Computed values

| formula | functional | remark | activation barrier from the separately adsorbed reactants [eV] |
|---|---|---|---|
| the reaction Al(CH3CH(CH2)CH3)3Cl* + RuCl3* → Al(CH3CH(CH2)CH3)2Cl* + Ru(CH3CH(CH2)CH3)Cl3* on Al-terminated RuAl(100) | r2SCAN+rVV10//rev-vdW-DF2 | the same calculation in rev-vdW-DF2 missed its lab check; a bond is so stretched that an adsorbate may be little more than its pieces; the barrier may be far too high, as the path may not begin at the reactant's lowest pose; only an estimate, as no saddle converged | 0.77 |